DFT results

Formula & Symmetry & Case & Functional & Remark & Result \\
\hline
Ruddlesden-Popper Ba3Hf2O7 & - & (001) film at 0% biaxial strain, space group I4/mmm & r²SCAN+rVV10 & not checked against measurements & average bond length at the Ba sites 2.885 Å; d_min of Ba bonds 2.638 Å; effective coordination number (ECoN) of Ba 9.8; max. Ba displacement from ideal site 0.06 Å; average bond length at the Hf sites 2.084 Å; d_min of Hf bonds 2.079 Å \\
hydroxylated monoclinic ZrO2(-111), with 4.5 bridging OH per nm², carrying the product of O-H* + Ru(EtCp)2 → O-Ru(EtCp)* + EtCpH & - & reaction Ru(EtCp)* + H2 → RuH* + EtCpH, 1.33 nm² supercell & ωB97M-V//r²SCAN+rVV10 & not checked against measurements; a lower path may exist; the precursor's own reaction is doubtful & transition-state energy relative to the adsorbed state 1.49 eV; ETS − E(separated reactants) 1.27 eV \\
bare W(110) slab & - & reaction C6H13S* + H2O → HexSH + OH* at a full inhibitor layer of hexanethiol (bound by HexSH → C6H13S* + ½ H2; 6.1 per nm²), 1.48 nm² supercell & rev-vdW-DF2//r²SCAN+rVV10 & r2SCAN+rVV10 missed its lab check on layers' densities and losses; a higher saddle may lie on the way; an unconfirmed saddle; includes a rearrangement of the surface; the reference surface relaxed to a lower form; the saddle may be that of another motion & transition-state energy relative to the adsorbed state 0.84 eV \\
low-cristobalite SiO2(101) (single-silanol coverage: 4.9 nm⁻²) & - & band of the bend of SH bonded to Hf (mixed with the torsion of OH bonded to Si; one mode per cell) at the reacting site after the step O-HfCl3* + H2S → O-HfCl2(SH)* + HCl (earlier: HfCl4 binds at O-H and loses Cl as HCl), cell area 1.6 nm² & rev-vdW-DF2 & such values missed their lab check in r2SCAN+rVV10; the product may have lower forms & harmonic vibrational frequency 597 cm⁻¹ \\
amorphous phase of InGaZnO4 (270 K/ps quench) & - & O atom (bonded to 1 In and 2 Ga; to 1 In, 2 Ga and 1 Zn without the defect; 1.89 Å from the defect) at interstitial H (charge +1; as a hydroxyl; nearest metals In at 2.6 Å, In at 2.7 Å, In at 2.8 Å, Ga at 2.8 Å and Zn at 2.9 Å) & r2SCAN meta-GGA & such values missed their lab check; a learned potential made the glass; includes a lasting rearrangement of the glass & ¹⁷O C_Q 4.64 MHz; ηQ 0.26 \\
NH2/NH3-terminated AlN(0001), with NH2 on 3/4 and NH3 on 1/4 of the topmost Al atoms & - & reaction N-H* + MoOCl4 → N-MoOCl3* + HCl, A = 1.00 nm², P = 10 Pa & transition-state theory on r²SCAN+rVV10 & this method missed its lab check on sticking probabilities; other bonds change too; the adsorbed by-product has given its proton to another atom; the polar slab has an unscreened field & log10(k_−1/s⁻¹) for the reverse step at 250 °C 3.6 \\
gaseous Mo(NtBu)2(NMe2)⁻ & - & singlet, anion of: bis(tert-butylimido)(dimethylamido)molybdenum & ωB97X-D3(BJ) & - & Hirshfeld charge q(Mo) 0.35 e; Hirshfeld charge on each tert-butylimido ligand -0.52 e; Hirshfeld partial charge of the N(CH3)2 ligand -0.32 e \\
aqueous cleavage of the Si-O bond of SiH(OSiH3)2-OSiH3 (a cluster model of hydrogen silsesquioxane) by acid hydrolysis with H3O⁺ & - & 1 M etchant, 3 more waters treated explicitly, associative channel, distinct from the lowest-lying path found & r²SCAN-D4/SMD//B3LYP-D4 & this method missed its lab check; probably too high, as the hydronium must stay beside the bond & Gibbs free energy barrier at 25 °C (largest rise from the reactants or any preceding minimum) 87.5 kJ/mol \\
gas-phase dissociation SiH3(tBu) → SiH3 + tBu & - & - & B2GP-PLYP-D3(BJ)//ωB97X-D3(BJ) & not checked against measurements & bond dissociation energy D_0 3.29 eV \\
hcp ruthenium & - & (0001)-oriented single crystal, current direction [11-20], completely diffuse boundary scattering at the surfaces & r²SCAN + a Boltzmann size-effect model & not checked against measurements & 295 K resistivity of a square nanowire, 5 nm × 5 nm cross-section 14.7 uOhm cm; 295 K resistivity of a square nanowire, 10 nm × 10 nm cross-section 11.1 uOhm cm; 295 K resistivity of a square nanowire, 20 nm × 20 nm cross-section 9.09 uOhm cm \\
the gas-phase dissociative ionization e⁻ + GeH2(py) → GeH(py) + H⁺ + 2 e⁻ & - & py: pyridine & B2GP-PLYP-D3(BJ)//ωB97X-D3(BJ) & not checked against measurements & thermochemical threshold at 0 K 16.43 eV \\
4H-silicon carbide & - & C-site I, 4H, hexagonal carbon site, +3 charge state, defect density 1e20 cm⁻³, electron-phonon scattering neglected & r²SCAN + T-matrix and Boltzmann transport & this method missed its lab check on dopants that give free carriers & average phonon-defect relaxation rate 1/τ at 2 THz, mass mismatch only 1.6 ns⁻¹; average phonon-defect relaxation rate 1/τ at 3 THz, mass mismatch only 13 ns⁻¹; average phonon-defect relaxation rate 1/τ at 4 THz, mass mismatch only 110 ns⁻¹; average phonon-defect relaxation rate 1/τ at 6 THz, mass mismatch only 270 ns⁻¹; average phonon-defect relaxation rate 1/τ at 8 THz, mass mismatch only 76 ns⁻¹; average phonon-defect relaxation rate 1/τ at 12 THz, mass mismatch only 76 ns⁻¹ \\
CH2NH adsorbed on an aluminum-terminated γ-TiAl(110) slab & - & - & optB88-vdW//rev-vdW-DF2 & the same calculation in rev-vdW-DF2 missed its lab check on binding energies & adsorption Gibbs free energy ΔG_ads(T, p) at T = 200 °C and p = 10 Pa, harmonic approximation -0.27 eV; adsorption Gibbs free energy ΔG_ads(T, p) at T = 300 °C and p = 10 Pa, harmonic approximation 0.01 eV; adsorption Gibbs free energy ΔG_ads(T, p) at T = 400 °C and p = 10 Pa, harmonic approximation 0.28 eV \\
sphalerite-structure AlN:(Ca,Zr) with 25 at.% Ca and 25 at.% Zr relative to all cations & - & cell and ions relaxed to zero stress, single Al24Ca12Zr12N48 SQS cell & DFT (PBEsol) & not checked against measurements & energy difference from the wurtzite phase, E − E_wurtzite 138.5 meV per formula unit \\
amorphous In2O3 & - & In atom (neighbours O at 2.12, 2.13, 2.14, 2.15 and 2.25 Å; nearest metal In at 3.23 Å; 2.0 Å from the defect) at an O vacancy (charge +2; the missing O was bonded to 4 In; nearest metals In at 2.0 Å, In at 2.4 Å, In at 2.5 Å, In at 2.7 Å and In at 3.2 Å) & LAK ΔSCF on r²SCAN geometries & not checked against measurements; a learned potential made the glass; includes a lasting rearrangement of the glass; without the cell's charged background, about 0.2 eV higher per unit of positive charge & ΔBE(In 3d) relative to the In mean in the defect-free film 0.55 eV \\
wurtzite polymorph of Al0.75Sc0.25N with As substituting for 8.33 of every 100 anions & - & single-domain, fully relaxed Al36Sc12N44As4 supercell, one special quasi-random structure & HSE06 hybrid DFT & the same calculation in r2SCAN+rVV10 missed its lab check & d33 13.1 pm/V; d31 -4.4 pm/V; d15 -2.1 pm/V; piezoelectric strain coefficient d33,f of a laterally clamped film, along c 9.15 pm/V \\
O at the Σ19 (331)[1-10] symmetric tilt grain boundary in fcc Cu & - & interstitial, 3.59 solute atoms/nm² & r²SCAN + Landauer transport & this method missed its lab check on pure metals' clean boundaries; the solute changed the boundary's structure; may not be converged & segregation-induced change in GB specific resistance 0.152 fΩ m²; ASR (area-specific resistance) 0.407 fΩ m²; mean electron reflection probability 32.0 %; Landauer G/A 0.7868 ×10¹⁵ S/m² \\
reaction Ru(EtCp)2(g) + AlH3(N(CH3)3)(g) → RuAl(s) + 2 cyclo[C(CHCH3)CHCHCHCH](g) + N(CH3)3(g) + 5/2 H2(g) & - & - & RPBE//rev-vdW-DF2 & this method missed its lab check, putting depositions too far uphill & ΔE_elec of reaction 0.60 eV; ΔG_rxn (200 °C, each gas at 1 bar) -2.22 eV; ΔG_rxn (300 °C, each gas at 1 bar) -2.73 eV; ΔG_rxn (400 °C, each gas at 1 bar) -3.25 eV \\
gas-phase reaction SiI3N(C(CH3)(NCH(CH3)2))(CH(CH3)2) → SiI3NHCH(CH3)2 + CH3CH(CH3)NCCH2 & - & - & optB88-vdW//PBE0-D3(BJ) & not checked against measurements & reaction enthalpy at 298 K 135.6 kJ/mol \\
gas-phase dissociation WF5(OiPr)⁺ → WF4(OiPr) + F⁺ & - & - & ωB97M-V//ωB97X-D3(BJ) & not checked against measurements; the ion is at best metastable & dissociation energy at 0 K 11.71 eV \\
Si0.5Ge0.5(100) fully covered by OH–Si–Ge–H dimers, with the adsorbates on alternating sides of the row & - & etch step (*Ge)(*GeH)(*Si)Si(OH) + HF(g) → (*Ge)(*Si)SiF(OH) + *GeH2 (HF breaking the Si-Ge dimer bond), Si site with initial bond lengths Si–O 1.66 Å, Si–Si 2.36 Å, Si–Ge 2.40 and 2.46 Å, cleavage of the 2.46 Å bond, 1.22 nm² surface cell & HSE06-D3(BJ)//r²SCAN+rVV10 with a ωB97M-V cluster correction & r2SCAN+rVV10 missed its lab check on barriers; one random arrangement of the alloy & ΔE‡ relative to the adsorbed reactants 1.70 eV; relative TS energy (separated reactants = 0) 1.11 eV; reverse barrier height 2.65 eV \\
β-Si3N4(0001) with 6.0 NH2/nm² and 6.0 NH/nm² & - & band of the C-H stretch of CH3 bonded to N (the highest in wavenumber of 3 such; 3 modes per cell) at the reacting site after the step N-H* + Hf(NMe2)4 → N-Hf(NMe2)3* + HNMe2, cell area 1.5 nm² & DFT (PBEsol) & the product may have lower forms & mean length of the bonds involved in the stretch 1.103 Å \\
Hf(OMe)4 adsorbed on Mo(110), with half a layer of O in threefold hollows (2×1) & - & undissociated, 0.89 molecules/nm² & rev-vdW-DF2 & - & shortest bond from adsorbate Hf to surface O 2.22 Å \\
hydrolytic cleavage of the P–F bond of [PH(O)2–F]⁻ by aqueous acid (H3O⁺) & - & associative pathway, 3 additional explicit waters, etchant concentration 1 mol/L & ωB97M-V/SMD//B3LYP-D4 & this method missed its lab check; the change with temperature is unreliable; probably too high, as the hydronium must stay beside the bond & Gibbs free energy barrier at 80 °C (largest rise from the reactants or any preceding minimum) 99.3 kJ/mol; log10 of the Eyring rate constant per bond (s⁻¹) at 80 °C and 1 M etchant -1.8; Gibbs free energy barrier at 160 °C (largest rise from the reactants or any preceding minimum) 115.1 kJ/mol; log10 of the Eyring rate constant per bond (s⁻¹) at 160 °C and 1 M etchant -0.9 \\
free-standing (110) slab of nonpolar orthorhombic (Pbcn) HfO2 with 3 cation layers & - & indexed with a = 4.9 Å, b = 5.7 Å, c = 5.2 Å, no adsorbates & r²SCAN+rVV10 & not checked against measurements & average bond length in cation layer 1 from the surface (averaged over both surfaces) 2.052 Å; average bond length in cation layer 2 from the surface (averaged over both surfaces) 2.077 Å \\
amorphous oxide with a metal composition of In:Ga:Zn = 10:1:1 & - & interstitial H (charge 0; as H on metal; nearest metals Zn at 1.7 Å, In at 2.2 Å, In at 2.8 Å, In at 3.0 Å and Ga at 3.2 Å) & r2SCAN meta-GGA & not checked against measurements; a learned potential made the glass; the structure isn't a minimum in HSE06; this form is never the stable one in HSE06 & overall ESR hyperfine broadening from In, Ga and H nuclei (standard deviation σ) 20.5 mT; root-mean-square width of the entire electron spin resonance spectrum arising from indium, gallium and hydrogen hyperfine interactions (neglecting the nucleus that broadens it most) 15.0 mT; spin PR (fraction of the ~180-atom supercell) 0.039 \\
orthorhombic Pca2_1 ZrO2 with Al and Y on 3.12% and 3.12% of the cation sites and compensating V_O on 1.56% of the O sites & - & cell and ions relaxed to zero stress, single Zr30AlYO63 SQS cell & r²SCAN+rVV10 & - & average QTAIM atomic charge of Al 2.57 e; average QTAIM atomic charge of Zr 2.69 e; average QTAIM atomic charge of Y 2.25 e; average QTAIM atomic charge of O -1.36 e \\
Ir & Fm-3m & in shear on (111) along [-1-12], other stresses relaxed & DFT (PBEsol) & not checked against measurements; in r2SCAN an instability sets in before the peak & critical engineering shear strain at the stress peak 19.3 % \\
Pca2₁ Hf0.5Zr0.5O2 with La on 12.5% and W on 6.25% of the cation sites & - & σ = 0, Hf13Zr13La4W2O64 SQS (one configuration), monodomain, direction 1 = longest axis, direction 3 = +P defined from the fluorite structure & r²SCAN+rVV10 & - & frozen-ion piezoelectric constant e33 0.58 C m⁻²; ion-relaxation contribution to e33 -2.54 C m⁻²; elastic constant C33 without internal-strain relaxation 418 GPa \\
tetragonal (P42/nmc) Hf0.5Zr0.5O2 doped with 18.8 at.% Ge (cation basis) & - & cell and ions relaxed to zero stress, single Hf13Zr13Ge6O64 SQS cell & HSE06 hybrid DFT & not checked against measurements; the tetragonal cell is distorted, and is tetragonal only on average & mean high-frequency relative permittivity 4.41 \\
fully passivated Si(100)-2×1 with one OH on each dimer atom along one side of the row and one H on each along the other & - & band of the Si-O stretch of OH bonded to Si (4 modes per cell), cell area 1.2 nm² & r²SCAN+rVV10 & - & intensity-weighted band centre (harmonic) 829 cm⁻¹; ω_harm (D in place of H) 837 cm⁻¹ \\
O vacancy occupied by a single H atom in amorphous In-Ga-Zn-O (In:Ga:Zn = 1:3:6) & - & -1 charge state, H–Zn and H–In bond lengths 1.62 and 1.94 Å, shortest H···O distance 2.62 Å & r2SCAN meta-GGA & a learned potential made the glass; this method's wavenumbers just missed their lab check & highest-frequency H vibrational mode (harmonic) 1554 cm⁻¹; net atomic charge of H from Bader analysis -0.47 e \\